Computed values

With LC-ωPBE-D3(BJ)/SMD//B3LYP-D4, we obtain for hydrolysis of the Si–O bond in Si(OH)3-OAl(OH)2(H2O) (aluminum silicate cluster model) by water in aqueous solution (in neat water with 3 additional explicit waters, associative route) (remark: this method missed its lab check; includes the metal's uptake of water; the metal may hold too few waters; forms with a further bridge, which can be much lower, were left out) a Gibbs free energy change from the separated reactants to the product complex at 25 °C of 10.9 kJ/mol. Calculations on Ca-substituted polar orthorhombic ZrO2 with Ca on 3.12% of cation sites and 1.56% of the O sites vacant to compensate it ((001) film, equibiaxial strain +1%, one SQS realization, cell contents Zr31CaO63) with r²SCAN+rVV10 (remark: not checked against measurements) yield a direction-averaged clamped-strain static permittivity of 26.1, a static dielectric constant perpendicular to the film plane at constant strain of 28.4, a ⟨ε∞⟩ of 4.98, a static dielectric tensor component ε11 at fixed strain, with 1 along the long axis a of 22.0, a static relative permittivity εr along the b axis at constant strain of 28.0 and an ε33^S (static, polar axis c) of 28.4.